Simulation summary

V-W-Mo compound V2WMo [Fm-3m, #225], under 3 GPa pressure | SevenNet-0 (machine-learned potential) | average volume per atom 14.4 A^3/atom
Hf4CB3 [Pm-3m, #221] | r2SCAN meta-GGA | bulk resistivity at room temperature 8.4 μΩ·cm
calcium hafnium zirconium arsenide Ca2HfZrAs4 [P2/m, #10], fixed Ca2HfZrP4 cell | HSE06 hybrid DFT | lowest optical phonon frequency at Γ (imaginary shown as negative) 90.65 cm^-1
GdVO4 [P4/nbm], -3% uniaxial strain along [110], other dimensions held | MACE-MPA-0+D3(BJ) (machine-learned potential) | lowest optical phonon frequency at Γ (imaginary shown as negative) 51.48 cm^-1